Relaxed structures from a DFT study of the reaction O-H* + Al(acac)3 → O-Al(acac)2* + Hacac (first ligand exchange) on α-cristobalite SiO2(101) with 4.9 single silanols per nm²

They can include metastable forms, forms that only their symmetry keeps from distorting, and reference structures, such as a clean host or a free molecule. Many lattices were held, and may come from another functional. Learned potentials proposed many of the starting structures, and made any amorphous part.

A slab (1 Al, 15 C, 37 H, 70 O and 32 Si atoms), relaxed in r2SCAN+rVV10 with the first 40 atoms held:
155
Lattice="12.8567 0 0 -2.0524 12.6918 0 0 0 27.5" pbc="T T F"
H 7.08 2.814 6
H 3.353 5.987 6
H -0.375 9.16 6
H 8.755 12.333 6
H 1.73 0.184 6.474
H 10.859 3.357 6.474
H 7.132 6.53 6.474
H 3.405 9.703 6.474
O 5.86 1.102 7.332
O 2.133 4.275 7.332
O 11.262 7.448 7.332
O 7.535 10.621 7.332
Si 6.589 2.542 7.355
Si 2.862 5.715 7.355
Si -0.866 8.888 7.355
Si 8.264 12.061 7.355
Si 2.254 0.295 7.843
O 9.267 0.518 7.773
Si 11.383 3.467 7.843
O 5.539 3.691 7.773
Si 7.656 6.64 7.843
O 1.812 6.864 7.773
Si 3.929 9.813 7.843
O 10.941 10.037 7.773
O 0 2.816 7.898
O 9.129 5.989 7.898
O 5.402 9.162 7.898
O 1.675 12.335 7.898
Si 5.232 0.017 8.345
O 2.383 1.84 8.29
Si 1.505 3.19 8.345
O 11.512 5.013 8.29
Si 10.634 6.363 8.345
O 7.785 8.186 8.29
Si 6.907 9.536 8.345
O 4.058 11.358 8.29
O 7.806 2.577 8.414
O 4.078 5.75 8.414
O 0.351 8.923 8.414
O 9.481 12.096 8.414
Si 1.651 8.057 8.848
Si 9.109 1.72 8.852
O 10.408 2.679 8.865
Si 5.376 4.893 8.851
O 6.68 5.847 8.866
O 2.947 9.024 8.864
Si 10.784 11.241 8.854
O -0.77 12.196 8.865
O 1.542 3.908 9.779
O 10.624 7.003 9.831
O 6.93 10.198 9.814
O 5.192 0.584 9.866
O 5.18 4.31 10.348
O 1.473 7.392 10.306
O 8.942 1.145 10.353
O 10.625 10.692 10.367
O 0.108 2.231 11.142
Si 0.835 3.679 11.197
O 5.371 8.654 11.247
O 9.098 5.46 11.312
Si 9.949 6.838 11.288
Si 6.235 10.026 11.255
Si 4.594 0.509 11.366
O -0.234 4.845 11.51
O 3.648 1.796 11.623
O 8.995 8.1 11.608
O 5.274 11.286 11.559
O 1.655 11.869 11.602
Si 1.932 7.691 11.833
Si 9.423 1.432 11.875
Si 5.65 4.595 11.871
Si 11.067 10.958 11.905
O 2.009 9.295 11.982
O 5.816 6.177 12.144
O 3.41 7.104 12.119
O 10.908 0.863 12.153
O 9.507 3.013 12.179
O 7.088 3.929 12.165
O -1.641 12.534 12.239
Si 12.463 1.238 12.327
O 1.995 3.776 12.314
Si 4.955 7.526 12.335
O -0.359 10.304 12.251
O 5.804 0.536 12.441
Si 8.628 4.35 12.4
O 11.116 6.811 12.412
O 7.379 10.005 12.392
Si 1.208 10.596 12.482
Si 3.297 2.919 12.739
Si -0.411 5.937 12.7
O 0.857 6.938 12.782
Si 8.735 9.207 12.77
O 9.961 10.255 12.848
Si 5.076 12.35 12.771
O 8.397 0.664 12.859
O 4.563 3.926 12.876
O -0.108 2.012 13.738
O 5.366 8.052 13.824
O 8.797 4.913 13.912
H 0.817 1.975 14.049
O 2.829 2.258 14.14
H -0.441 4.218 14.127
O -0.656 5.162 14.112
H 5.104 8.947 14.077
O 1.609 10.742 14.07
H 9.686 5.17 14.187
O 8.578 8.538 14.239
O 4.97 11.542 14.168
H 7.73 8.099 14.386
H 2.095 9.804 14.371
H 3.324 1.502 14.528
H 2.682 6.07 14.569
O 2.505 8.525 14.579
H 9.705 12.115 14.584
H 5.517 2.501 14.655
H 4.172 11.492 14.723
H 6.794 1.429 15.203
O 4.227 0.384 15.407
C 5.938 2.027 15.542
C 3.066 6.437 15.519
O -0.345 12.083 15.547
C 3.045 7.94 15.552
C 10.135 12.219 15.585
H 4.081 6.066 15.68
H 0.039 7.299 15.659
C -1.45 11.438 15.679
H 12.365 0.584 15.772
H 10.348 9.595 15.865
C -1.533 10.062 15.907
Al 1.371 11.428 15.89
C 4.96 1.109 16.195
H 6.306 2.788 16.229
C -0.425 9.281 16.226
O 3.141 10.837 16.16
H 2.443 6.048 16.333
H 9.396 11.821 16.284
H 11.269 7.467 16.352
C -0.555 7.807 16.426
O 0.749 9.763 16.386
C 3.668 8.58 16.655
C 3.733 9.938 16.883
H -0.132 7.527 17.395
H 4.187 7.934 17.354
C 4.869 1.058 17.58
H 5.271 11.205 17.608
O 1.237 12.005 17.684
C 4.563 10.473 18.009
H 5.473 1.745 18.158
C 3.977 0.212 18.257
H 5.106 9.692 18.541
H 3.919 11.012 18.711
C 3.787 0.342 19.738
H 2.743 0.605 19.934
H 4.438 1.095 20.18
H 1.908 12.065 20.213

A slab (1 Al, 15 C, 37 H, 70 O and 32 Si atoms), relaxed in r2SCAN+rVV10 with the first 40 atoms held:
155
Lattice="12.8567 0 0 -2.0524 12.6918 0 0 0 27.5" pbc="T T F"
H 7.08 2.814 6
H 3.353 5.987 6
H -0.375 9.16 6
H 8.755 12.333 6
H 1.73 0.184 6.474
H 10.859 3.357 6.474
H 7.132 6.53 6.474
H 3.405 9.703 6.474
O 5.86 1.102 7.332
O 2.133 4.275 7.332
O 11.262 7.448 7.332
O 7.535 10.621 7.332
Si 6.589 2.542 7.355
Si 2.862 5.715 7.355
Si -0.866 8.888 7.355
Si 8.264 12.061 7.355
Si 2.254 0.295 7.843
O 9.267 0.518 7.773
Si 11.383 3.467 7.843
O 5.539 3.691 7.773
Si 7.656 6.64 7.843
O 1.812 6.864 7.773
Si 3.929 9.813 7.843
O 10.941 10.037 7.773
O 0 2.816 7.898
O 9.129 5.989 7.898
O 5.402 9.162 7.898
O 1.675 12.335 7.898
Si 5.232 0.017 8.345
O 2.383 1.84 8.29
Si 1.505 3.19 8.345
O 11.512 5.013 8.29
Si 10.634 6.363 8.345
O 7.785 8.186 8.29
Si 6.907 9.536 8.345
O 4.058 11.358 8.29
O 7.806 2.577 8.414
O 4.078 5.75 8.414
O 0.351 8.923 8.414
O 9.481 12.096 8.414
Si 9.106 1.718 8.854
O 10.407 2.676 8.867
Si 5.376 4.892 8.853
O 6.681 5.847 8.868
Si 1.649 8.067 8.854
O 2.957 9.016 8.866
Si 10.782 11.239 8.853
O -0.774 12.196 8.865
O 5.234 0.651 9.827
O 1.56 3.848 9.811
O 10.637 6.987 9.837
O 6.935 10.17 9.827
O 8.926 1.133 10.353
O 5.176 4.323 10.354
O 1.427 7.508 10.352
O 10.597 10.67 10.353
O 0.103 2.144 11.165
Si 0.869 3.571 11.232
Si 4.598 0.389 11.287
O 9.164 5.351 11.276
Si 9.977 6.753 11.289
O 5.452 8.535 11.256
Si 6.272 9.938 11.273
O 1.808 11.645 11.296
O -0.18 4.756 11.546
O 3.568 1.591 11.634
O 8.988 7.979 11.644
O 5.269 11.157 11.607
Si 9.417 1.351 11.882
Si 5.646 4.519 11.89
Si 1.915 7.68 11.887
Si -1.743 10.873 11.877
O 10.9 0.76 12.125
O 7.11 3.89 12.134
O 3.39 7.036 12.055
O -0.287 10.236 12.103
O 9.508 2.92 12.247
Si 12.455 1.13 12.33
O 5.765 6.084 12.291
Si 4.919 7.458 12.346
O 2.056 9.22 12.341
O -1.628 12.442 12.259
O 5.798 0.476 12.372
O 2.011 3.595 12.376
Si 8.652 4.282 12.389
O 11.145 6.722 12.411
O 7.431 9.935 12.399
Si 1.252 10.636 12.463
Si -0.383 5.849 12.725
Si 3.327 2.731 12.757
O 4.594 3.742 12.848
O 0.874 6.857 12.818
Si 8.783 9.125 12.778
O 10.045 10.128 12.839
Si 5.045 12.286 12.752
O 8.398 0.552 12.857
O -0.155 1.87 13.769
O 5.177 8.058 13.843
O 8.819 4.907 13.881
O 1.498 11.326 13.868
H 4.984 8.993 13.996
H 0.731 1.736 14.146
H -0.441 4.119 14.13
O -0.67 5.06 14.124
O 2.964 2.077 14.198
H 9.726 5.065 14.174
O 4.767 11.555 14.185
O 8.634 8.481 14.262
H 7.871 7.903 14.378
H 3.818 11.492 14.384
H 3.42 1.272 14.501
H 11.072 7.56 14.777
H 4.222 5.632 15.11
H 9.548 12.659 15.194
O 2.371 7.469 15.347
H 2.065 8.412 15.349
O 0.28 9.494 15.439
Al 1.126 11.159 15.608
O -0.521 12.071 15.613
C 11.546 7.776 15.741
H -0.433 7.139 15.846
C -0.927 9.216 15.764
O 2.723 10.029 15.82
O 4.111 0.099 15.909
C -1.649 11.557 15.944
H 4.32 2.755 16.116
C 3.939 5.932 16.125
C 3.44 7.328 16.087
C 10.98 10.188 16.086
C 10.066 12.505 16.147
H 9.977 9.855 16.322
H 5.86 1.957 16.376
H 3.136 5.26 16.442
H 12.484 0.785 16.478
H 10.804 7.549 16.508
C 3.654 9.714 16.626
H 4.824 11.472 16.653
C 4.876 2.13 16.822
H 4.8 5.825 16.783
C 4.05 8.369 16.767
H 9.342 12.104 16.857
C 4.173 0.819 16.968
H 4.91 8.138 17.381
C 4.365 10.791 17.376
O 0.947 10.96 17.512
H 4.985 2.652 17.772
H 5.13 10.391 18.04
H 3.641 11.373 17.954
C 3.649 0.427 18.2
C 1.039 11.848 18.412
H 3.724 1.111 19.036
H -0.521 11.219 19.7
C 0.545 11.457 19.772
H 1.051 10.542 20.09
H 0.693 12.239 20.516

A slab (1 Al, 15 C, 37 H, 70 O and 32 Si atoms), relaxed in r2SCAN+rVV10 with the first 40 atoms held:
155
Lattice="12.8567 0 0 -2.0524 12.6918 0 0 0 27.5" pbc="T T F"
H 7.08 2.814 6
H 3.353 5.987 6
H -0.375 9.16 6
H 8.755 12.333 6
H 1.73 0.184 6.474
H 10.859 3.357 6.474
H 7.132 6.53 6.474
H 3.405 9.703 6.474
O 5.86 1.102 7.332
O 2.133 4.275 7.332
O 11.262 7.448 7.332
O 7.535 10.621 7.332
Si 6.589 2.542 7.355
Si 2.862 5.715 7.355
Si -0.866 8.888 7.355
Si 8.264 12.061 7.355
Si 2.254 0.295 7.843
O 9.267 0.518 7.773
Si 11.383 3.467 7.843
O 5.539 3.691 7.773
Si 7.656 6.64 7.843
O 1.812 6.864 7.773
Si 3.929 9.813 7.843
O 10.941 10.037 7.773
O 0 2.816 7.898
O 9.129 5.989 7.898
O 5.402 9.162 7.898
O 1.675 12.335 7.898
Si 5.232 0.017 8.345
O 2.383 1.84 8.29
Si 1.505 3.19 8.345
O 11.512 5.013 8.29
Si 10.634 6.363 8.345
O 7.785 8.186 8.29
Si 6.907 9.536 8.345
O 4.058 11.358 8.29
O 7.806 2.577 8.414
O 4.078 5.75 8.414
O 0.351 8.923 8.414
O 9.481 12.096 8.414
Si 9.107 1.719 8.849
Si 1.65 8.066 8.849
Si 10.778 11.24 8.848
O 10.408 2.677 8.865
Si 5.376 4.892 8.856
O 6.681 5.845 8.867
O 2.955 9.018 8.868
O -0.772 12.19 8.867
O 5.253 0.646 9.833
O 1.562 3.846 9.815
O 10.646 6.984 9.837
O 6.938 10.162 9.831
O 8.927 1.129 10.341
O 1.441 7.486 10.344
O 10.547 10.673 10.342
O 5.169 4.326 10.359
O 0.155 2.105 11.162
Si 0.904 3.54 11.248
Si 4.644 0.353 11.298
O 9.227 5.317 11.293
Si 10.018 6.732 11.301
O 5.542 8.459 11.266
Si 6.32 9.884 11.29
O 1.84 11.612 11.261
O -0.146 4.711 11.608
O 3.596 1.523 11.683
O 9.018 7.94 11.677
O 5.279 11.058 11.663
Si -1.746 10.848 11.848
Si 9.441 1.324 11.864
Si 5.667 4.482 11.893
Si 1.956 7.643 11.867
O 3.438 7.033 12.044
O -0.279 10.194 11.957
O 10.927 0.727 12.072
O 7.14 3.851 12.078
Si 12.472 1.098 12.318
O 9.534 2.885 12.263
O 5.785 6.031 12.34
O 2.07 9.194 12.321
O -1.6 12.409 12.261
O 5.836 0.396 12.39
O 2.057 3.549 12.381
Si 8.674 4.248 12.384
O 11.207 6.722 12.4
Si 4.972 7.424 12.378
O 7.491 9.912 12.4
Si 1.237 10.584 12.365
O 8.429 0.508 12.82
Si 3.36 2.679 12.79
Si -0.344 5.84 12.755
O 0.939 6.826 12.827
Si 8.827 9.091 12.809
O 10.1 10.085 12.85
Si 5.092 12.211 12.784
O 4.643 3.668 12.85
O -0.177 1.844 13.76
O 1.315 11.303 13.803
O 8.777 4.864 13.884
O 5.207 8.044 13.866
H 5.037 8.982 14.027
H 0.735 1.839 14.092
O 2.965 2.054 14.239
H 6.256 2.077 14.209
H -0.447 4.173 14.229
O -0.638 5.119 14.185
H 9.654 5.119 14.197
O 4.879 11.473 14.208
O 8.677 8.475 14.299
H 7.866 7.981 14.463
H 2.309 8.491 14.517
H 3.371 1.249 14.588
H 1.761 10.921 14.592
H -0.895 12.248 14.796
H 4.366 11.963 14.884
H 7.719 1.602 15.059
C 6.785 2.168 15.161
H 7.032 3.214 15.336
H 3.076 7.315 15.615
C 2.49 8.23 15.559
C -1.255 12.219 15.828
H 10.728 11.57 15.889
H 1.504 8.063 16.01
O 5.517 0.388 16.065
H 0.511 0.546 16.105
O 2.6 10.534 16.057
C 5.979 1.577 16.264
C 3.134 9.376 16.26
O 0.946 12.45 16.625
C -0.135 11.768 16.703
H 4.681 8.204 17.133
C 4.234 9.188 17.089
Al 2.611 11.955 17.333
C 5.778 2.298 17.439
H 6.178 3.302 17.491
H -1.256 10.154 17.539
C -0.304 10.668 17.552
C 4.821 10.236 17.814
O 4.315 11.399 17.905
H 6.853 10.73 18.14
H 6.494 9.009 18.423
C 6.116 10.024 18.534
C 0.665 10.262 18.474
O 4.622 0.611 18.61
C 5.103 1.786 18.552
O 1.819 10.793 18.574
H 1.111 8.349 19.275
H -0.627 8.748 19.324
C 0.38 9.148 19.433
H 5.983 10.259 19.593
H 5.397 3.601 19.692
C 4.914 2.628 19.774
H 3.843 2.766 19.946
H 0.524 9.51 20.455
H 5.307 2.091 20.642

A slab (1 Al, 15 C, 37 H, 70 O and 32 Si atoms), relaxed in r2SCAN+rVV10 with the first 40 atoms held:
155
Lattice="12.8567 0 0 -2.0524 12.6918 0 0 0 27.5" pbc="T T F"
H 7.08 2.814 6
H 3.353 5.987 6
H -0.375 9.16 6
H 8.755 12.333 6
H 1.73 0.184 6.474
H 10.859 3.357 6.474
H 7.132 6.53 6.474
H 3.405 9.703 6.474
O 5.86 1.102 7.332
O 2.133 4.275 7.332
O 11.262 7.448 7.332
O 7.535 10.621 7.332
Si 6.589 2.542 7.355
Si 2.862 5.715 7.355
Si -0.866 8.888 7.355
Si 8.264 12.061 7.355
Si 2.254 0.295 7.843
O 9.267 0.518 7.773
Si 11.383 3.467 7.843
O 5.539 3.691 7.773
Si 7.656 6.64 7.843
O 1.812 6.864 7.773
Si 3.929 9.813 7.843
O 10.941 10.037 7.773
O 0 2.816 7.898
O 9.129 5.989 7.898
O 5.402 9.162 7.898
O 1.675 12.335 7.898
Si 5.232 0.017 8.345
O 2.383 1.84 8.29
Si 1.505 3.19 8.345
O 11.512 5.013 8.29
Si 10.634 6.363 8.345
O 7.785 8.186 8.29
Si 6.907 9.536 8.345
O 4.058 11.358 8.29
O 7.806 2.577 8.414
O 4.078 5.75 8.414
O 0.351 8.923 8.414
O 9.481 12.096 8.414
Si 9.108 1.721 8.848
Si 10.777 11.239 8.85
O 10.409 2.678 8.864
Si 5.377 4.89 8.853
O 6.68 5.847 8.866
Si 1.65 8.065 8.853
O 2.955 9.018 8.867
O -0.772 12.189 8.867
O 5.243 0.646 9.832
O 1.557 3.849 9.814
O 10.671 7.001 9.825
O 6.907 10.16 9.838
O 8.932 1.148 10.346
O 5.188 4.292 10.344
O 1.449 7.482 10.348
O 10.533 10.674 10.342
O 0.151 2.114 11.171
Si 0.896 3.553 11.247
O 9.197 5.333 11.218
Si 4.622 0.375 11.297
Si 10.004 6.739 11.263
O 5.505 8.502 11.311
Si 6.286 9.922 11.309
O 1.812 11.637 11.275
O -0.16 4.725 11.594
O 8.999 7.947 11.618
O 3.576 1.556 11.662
O 5.286 11.125 11.695
Si 9.437 1.363 11.869
Si 5.67 4.493 11.878
Si 1.934 7.656 11.883
Si 11.082 10.847 11.854
O -0.307 10.201 11.968
O 10.915 0.757 12.096
O 7.148 3.885 12.122
O 3.409 7.04 12.101
Si 12.465 1.111 12.331
O 9.553 2.931 12.253
O 5.786 6.055 12.251
O 2.038 9.209 12.315
O -1.634 12.407 12.269
O 5.809 0.442 12.39
O 2.046 3.579 12.382
Si 8.689 4.29 12.355
O 11.161 6.72 12.395
Si 4.948 7.43 12.396
O 7.476 9.932 12.408
Si 1.21 10.6 12.375
Si -0.378 5.848 12.742
O 8.404 0.591 12.83
Si 3.352 2.706 12.78
O 4.637 3.694 12.839
O 0.895 6.842 12.829
Si 8.794 9.07 12.77
O 10.065 10.07 12.847
Si 5.073 12.281 12.813
O -0.163 1.859 13.768
O 8.898 4.984 13.823
O 1.278 11.314 13.813
O 5.081 8.019 13.901
H 0.752 1.842 14.096
H 9.811 4.968 14.148
O 2.959 2.076 14.225
H 6.208 2.154 14.232
H -0.421 4.194 14.24
O -0.713 5.113 14.16
H 5.918 8.416 14.167
O 8.514 8.352 14.204
H 8.683 7.403 14.251
O 4.871 11.619 14.266
H 2.51 8.54 14.518
H 3.388 1.288 14.59
H 1.733 10.949 14.607
H -0.986 12.214 14.751
H 4.282 12.084 14.891
H 7.637 1.662 15.127
C 6.711 2.244 15.198
H 6.967 3.287 15.376
C 2.534 8.32 15.586
H 3.094 7.402 15.749
H 10.645 11.46 15.804
C -1.374 12.157 15.771
H 1.495 8.191 15.912
H 0.325 0.464 16.044
O 5.352 0.508 16.056
O 2.544 10.624 16.076
C 5.866 1.67 16.284
C 3.112 9.487 16.306
O 0.802 12.478 16.6
C -0.256 11.762 16.674
H 4.665 8.381 17.249
C 4.187 9.348 17.176
Al 2.474 12.056 17.329
C 5.684 2.378 17.47
H 6.129 3.362 17.548
H -1.338 10.132 17.532
C -0.402 10.675 17.544
C 4.726 10.429 17.889
O 4.186 11.58 17.941
H 6.736 10.987 18.243
C 0.57 10.319 18.484
O 4.422 0.731 18.585
C 4.954 1.884 18.557
H 6.417 9.267 18.57
C 6.009 10.274 18.642
O 1.706 10.887 18.582
H 1.072 8.441 19.331
H -0.68 8.779 19.351
C 0.311 9.216 19.463
H 5.252 3.686 19.72
H 5.848 10.535 19.691
C 4.756 2.719 19.784
H 3.683 2.866 19.939
H 0.428 9.605 20.479
H 5.128 2.17 20.653

A slab (1 Al, 15 C, 37 H, 70 O and 32 Si atoms), relaxed in r2SCAN+rVV10 with the first 40 atoms held:
155
Lattice="12.8567 0 0 -2.0524 12.6918 0 0 0 27.5" pbc="T T F"
H 7.08 2.814 6
H 3.353 5.987 6
H -0.375 9.16 6
H 8.755 12.333 6
H 1.73 0.184 6.474
H 10.859 3.357 6.474
H 7.132 6.53 6.474
H 3.405 9.703 6.474
O 5.86 1.102 7.332
O 2.133 4.275 7.332
O 11.262 7.448 7.332
O 7.535 10.621 7.332
Si 6.589 2.542 7.355
Si 2.862 5.715 7.355
Si -0.866 8.888 7.355
Si 8.264 12.061 7.355
Si 2.254 0.295 7.843
O 9.267 0.518 7.773
Si 11.383 3.467 7.843
O 5.539 3.691 7.773
Si 7.656 6.64 7.843
O 1.812 6.864 7.773
Si 3.929 9.813 7.843
O 10.941 10.037 7.773
O 0 2.816 7.898
O 9.129 5.989 7.898
O 5.402 9.162 7.898
O 1.675 12.335 7.898
Si 5.232 0.017 8.345
O 2.383 1.84 8.29
Si 1.505 3.19 8.345
O 11.512 5.013 8.29
Si 10.634 6.363 8.345
O 7.785 8.186 8.29
Si 6.907 9.536 8.345
O 4.058 11.358 8.29
O 7.806 2.577 8.414
O 4.078 5.75 8.414
O 0.351 8.923 8.414
O 9.481 12.096 8.414
Si 1.65 8.067 8.845
Si 10.779 11.24 8.845
Si 9.106 1.721 8.853
O 10.409 2.675 8.866
Si 5.373 4.892 8.853
O 6.683 5.841 8.867
O 2.956 9.018 8.867
O -0.772 12.19 8.867
O 5.261 0.645 9.833
O 1.542 3.842 9.82
O 10.681 6.969 9.84
O 6.959 10.138 9.845
O 5.131 4.33 10.35
O 1.43 7.484 10.333
O 10.554 10.659 10.334
O 8.918 1.159 10.355
O 0.186 2.087 11.194
O 1.87 11.587 11.249
Si 4.668 0.329 11.299
Si 0.922 3.529 11.273
O 9.261 5.274 11.273
Si 10.063 6.683 11.297
O 5.59 8.403 11.268
Si 6.355 9.83 11.307
O 3.614 1.483 11.707
O -0.13 4.687 11.673
O 9.043 7.882 11.659
O 5.316 11 11.693
Si 1.988 7.631 11.841
Si -1.715 10.825 11.831
Si 9.445 1.312 11.88
Si 5.673 4.451 11.87
O -0.248 10.171 11.928
O 10.933 0.71 12.036
O 7.151 3.811 11.957
O 3.46 6.986 11.961
Si 12.475 1.07 12.327
O 2.12 9.179 12.301
Si 1.268 10.557 12.349
O -1.595 12.379 12.261
O 5.868 0.354 12.382
O 9.519 2.859 12.354
O 2.1 3.532 12.378
Si 8.661 4.225 12.359
O 5.803 5.988 12.364
O 11.229 6.682 12.417
Si 4.976 7.38 12.371
O 7.52 9.829 12.434
O 8.453 0.462 12.826
Si 3.387 2.652 12.803
O 4.685 3.623 12.849
Si -0.291 5.844 12.8
O 0.975 6.846 12.822
Si 8.876 9.029 12.789
O 10.143 10.035 12.831
Si 5.116 12.167 12.795
O -0.245 1.774 13.787
O 1.319 11.265 13.795
O 8.776 4.851 13.857
O 5.102 8.004 13.86
H 8.48 5.759 13.992
H 5.045 8.956 14.01
H 0.656 1.933 14.105
H 6.28 2.044 14.216
O 4.896 11.443 14.223
O 3.001 2.048 14.26
O -0.401 5.23 14.294
O 8.723 8.333 14.256
H 11.887 4.461 14.405
H 2.273 8.452 14.521
H 3.38 1.226 14.6
H 1.777 10.89 14.581
H 9.527 8.315 14.782
H -0.899 12.291 14.837
H 4.39 11.94 14.899
H 7.749 1.577 15.061
C 6.813 2.137 15.165
H 7.054 3.184 15.342
H 3.036 7.271 15.613
C 2.463 8.194 15.562
C -1.231 12.292 15.879
H 1.482 8.04 16.028
H 10.72 11.693 15.972
O 5.556 0.349 16.071
H 0.595 0.636 16.146
O 2.609 10.498 16.052
C 3.131 9.332 16.25
C 6.012 1.54 16.271
O 0.988 12.438 16.635
C -0.114 11.795 16.733
H 4.681 8.146 17.098
C 4.238 9.132 17.067
Al 2.647 11.912 17.332
C 5.814 2.255 17.449
H 6.209 3.261 17.503
H -1.277 10.227 17.599
C -0.305 10.702 17.586
C 4.843 10.174 17.786
O 4.346 11.339 17.893
H 6.89 10.635 18.044
H 6.508 8.929 18.378
C 6.152 9.954 18.477
C 0.67 10.258 18.486
O 4.673 0.557 18.621
C 5.147 1.735 18.564
O 1.841 10.751 18.567
H 1.092 8.341 19.292
H -0.643 8.756 19.33
C 0.368 9.146 19.444
H 6.056 10.216 19.533
H 5.45 3.539 19.718
C 4.949 2.574 19.788
H 3.877 2.732 19.936
H 0.507 9.508 20.467
H 5.315 2.027 20.66

A slab (1 Al, 15 C, 37 H, 70 O and 32 Si atoms), relaxed in r2SCAN+rVV10 with the first 40 atoms held:
155
Lattice="12.8567 0 0 -2.0524 12.6918 0 0 0 27.5" pbc="T T F"
H 7.08 2.814 6
H 3.353 5.987 6
H -0.375 9.16 6
H 8.755 12.333 6
H 1.73 0.184 6.474
H 10.859 3.357 6.474
H 7.132 6.53 6.474
H 3.405 9.703 6.474
O 5.86 1.102 7.332
O 2.133 4.275 7.332
O 11.262 7.448 7.332
O 7.535 10.621 7.332
Si 6.589 2.542 7.355
Si 2.862 5.715 7.355
Si -0.866 8.888 7.355
Si 8.264 12.061 7.355
Si 2.254 0.294 7.843
O 9.266 0.518 7.774
Si 11.383 3.467 7.843
O 5.539 3.691 7.774
Si 7.656 6.64 7.843
O 1.812 6.864 7.774
Si 3.929 9.813 7.843
O 10.942 10.037 7.774
O 0 2.816 7.898
O 9.129 5.989 7.898
O 5.402 9.162 7.898
O 1.675 12.335 7.898
Si 5.232 0.017 8.345
O 2.383 1.84 8.29
Si 1.505 3.19 8.345
O 11.512 5.013 8.29
Si 10.634 6.363 8.345
O 7.785 8.186 8.29
Si 6.907 9.536 8.345
O 4.058 11.358 8.29
O 7.806 2.577 8.414
O 4.078 5.75 8.414
O 0.351 8.923 8.414
O 9.48 12.096 8.414
Si 9.107 1.719 8.849
Si 10.778 11.24 8.849
O 10.408 2.676 8.867
Si 5.376 4.892 8.857
O 6.681 5.845 8.868
Si 1.65 8.066 8.85
O 2.956 9.018 8.868
O -0.772 12.19 8.868
O 5.251 0.642 9.835
O 1.564 3.849 9.814
O 10.646 6.984 9.836
O 6.94 10.162 9.831
O 8.925 1.13 10.341
O 1.44 7.488 10.345
O 10.546 10.677 10.343
O 5.171 4.328 10.36
O 0.163 2.1 11.155
Si 0.907 3.538 11.246
Si 4.647 0.35 11.303
O 9.232 5.313 11.292
Si 10.021 6.73 11.301
O 5.545 8.456 11.264
Si 6.322 9.881 11.289
O 1.846 11.609 11.274
O -0.147 4.705 11.608
O 3.6 1.519 11.691
O 9.019 7.936 11.679
O 5.279 11.054 11.662
Si -1.745 10.848 11.85
Si 9.442 1.321 11.863
Si 5.669 4.483 11.895
Si 1.955 7.64 11.869
O 3.439 7.032 12.041
O -0.279 10.193 11.954
O 10.93 0.727 12.064
O 7.143 3.852 12.08
Si 12.474 1.098 12.313
O 9.534 2.881 12.267
O 5.785 6.031 12.345
O 2.067 9.189 12.33
O -1.6 12.407 12.268
O 5.843 0.396 12.391
O 2.06 3.548 12.378
Si 8.677 4.247 12.385
O 11.21 6.72 12.398
Si 4.971 7.423 12.378
O 7.492 9.909 12.4
Si 1.235 10.58 12.373
O 8.436 0.5 12.819
Si 3.362 2.68 12.793
Si -0.343 5.834 12.755
O 0.941 6.818 12.828
Si 8.829 9.089 12.81
Si 5.096 12.206 12.784
O 4.647 3.666 12.852
O 10.101 10.083 12.85
O -0.18 1.856 13.75
O 1.299 11.293 13.816
O 8.783 4.865 13.884
O 5.201 8.048 13.865
H 5.037 8.989 14.02
H 0.732 1.853 14.083
O 2.961 2.063 14.243
H 6.281 2.08 14.209
H -0.454 4.164 14.222
O -0.64 5.112 14.183
H 9.663 5.113 14.196
O 4.883 11.466 14.207
O 8.679 8.473 14.3
H 7.875 7.968 14.463
H 2.357 8.496 14.518
H 3.37 1.265 14.607
H 1.755 10.92 14.603
H -0.903 12.31 14.828
H 4.384 11.962 14.889
H 7.749 1.588 15.04
C 6.823 2.163 15.154
H 7.082 3.207 15.329
C 2.485 8.241 15.57
H 3.051 7.315 15.656
C -1.235 12.354 15.869
H 1.478 8.096 15.978
H 10.707 11.772 15.981
O 5.561 0.387 16.076
H 0.611 0.71 16.107
O 2.603 10.542 16.077
C 6.021 1.579 16.265
C 3.124 9.379 16.288
O 0.984 12.498 16.628
C -0.125 11.867 16.736
C 4.21 9.179 17.132
H 4.644 8.189 17.182
Al 2.634 11.971 17.344
C 5.819 2.31 17.432
H 6.22 3.314 17.477
H -1.304 10.321 17.619
C -0.33 10.792 17.609
C 4.811 10.223 17.852
O 4.325 11.395 17.93
H 6.853 10.672 18.169
H 6.451 8.969 18.494
C 0.638 10.355 18.518
O 4.661 0.634 18.617
C 5.146 1.807 18.551
C 6.099 9.996 18.579
O 1.816 10.834 18.589
H 1.028 8.447 19.364
H -0.698 8.896 19.399
C 0.32 9.27 19.501
H 5.971 10.261 19.632
H 5.434 3.632 19.675
C 4.963 2.655 19.771
H 3.893 2.781 19.96
H 0.472 9.651 20.515
H 5.377 2.128 20.634
